formula, symmetry, case, method, remark, workfunction [eV], measured
Mo2Si3Ge(010) surface, No. 38, thickness t = 6.8 Å, DFT (PBEsol), -, 4.3, -
V3C, Pmmn, "(100) surface, 6.2 Å film", DFT-LDA, -, 4.9, -
Ag5Ba3(110) surface, No. 63, thickness t = 8.9 Å, DFT (PBEsol), -, 2.6, -
SrB6, Pm-3m, "(110) surface, 8.9 Å film", DFT (PBEsol), -, 4.9, SrB6 (Pm-3m): work function = 2.7 eV
ZnAgY4(110) surface, No. 123, thickness t = 10.0 Å, DFT (PBEsol), -, 3.1, -
LaSc2Ga2, I4/mmm, "(100) surface, 8.8 Å film", r2SCAN meta-GGA, -, 3.1, -
VNbHf2N4(010) surface, No. 8, thickness t = 6.2 Å, optPBE-vdW, -, 3.8, -
Cu8Ge(110) surface, No. 139, thickness t = 10.7 Å, HSE06 hybrid DFT, -, 4.4, -
Ga2MnMg6, -, "(10-10)-cut slab, around 14 Å in thickness, indices relative to the ordered structure's axes, outermost Ga exchanged for Sn", BEEF-vdW, -, 4.1, -
Ga2Zn7Sc3(100) surface, No. 12, thickness t = 8.5 Å, DFT (PBEsol), -, 3.8, -
Ni3Cu5In4, P-3m1, "(10-10) surface, 7.4 Å film", r2SCAN meta-GGA, -, 4.4, -
ScRh3, Pm-3m, "(311) surface, 4.7 Å film", DFT (PBEsol), -, 4.6, -
Cu6Ni5(100) surface, No. 12, thickness t = 12.2 Å, DFT (PBEsol), -, 4.7, -
RuCoAl, Cmcm, "(001) surface, 6.4 Å film", DFT (PBEsol), -, 4.8, -
Ag8As(100) surface, No. 139, thickness t = 17.3 Å, DFT (PBEsol), -, 4.2, -
CuNbSe2(11-20) surface, No. 186, thickness t = 5.3 Å, HSE06 hybrid DFT, -, 4.8, -
PdYAs(11-20) surface, No. 186, thickness t = 6.4 Å, DFT (PBEsol), -, 3.9, -
WNb3Se8, No. 8, "2D sheet, 1 layer thick", r2SCAN+D3(BJ), -, 5.6, -
CoZrSi(010) surface, No. 11, thickness t = 3.8 Å, r2SCAN meta-GGA, -, 3.2, -
CoSc2SiGe(010) surface, No. 12, thickness t = 7.8 Å, r2SCAN+rVV10, -, 4.2, -
AgNbZr2(110) surface, No. 123, thickness t = 4.8 Å, DFT-LDA, -, 3.6, -
SnCu2P2(10-11) surface, No. 164, thickness t = 5.9 Å, HISS, -, 5.1, -
Sn2InSe4(110) surface, No. 122, thickness t = 3.5 Å, r2SCAN meta-GGA, doubtful, 5.1, -
Sc4RhCu2Ga, R-3m, "(10-10) surface, 4.0 Å film", HSE06 hybrid DFT, -, 3.2, -
Zr2Ru3PdSi3, Amm2, "(110) surface, 7.1 Å film", r2SCAN+SOC, -, 4.1, -
AgRu2Y4, -, "(0001)-cut slab, approximately 8 Å thick, indexed in the unit cell of the ordered structure", r2SCAN meta-GGA, -, 2.6, -
MgSr8Ba2(110) surface, No. 12, thickness t = 12.1 Å, r2SCAN+SOC, -, 2.4, -
InPd2Ti(10-10) surface, No. 194, thickness t = 11.4 Å, HSE06 hybrid DFT, -, 4.3, -
Mo3Nb2(11-20) surface, No. 166, thickness t = 9.0 Å, HSEsol, -, 4.5, -
MgZr2Pt, P4mm, "(110) surface, 9.4 Å film", r2SCAN meta-GGA, -, 3.8, -
Ni2TbP2(100) surface, No. 139, thickness t = 3.8 Å, DFT (PBEsol), -, 3.9, -
Al2AuSc3(110) surface, No. 123, thickness t = 9.6 Å, HSE06 hybrid DFT, -, 3.8, -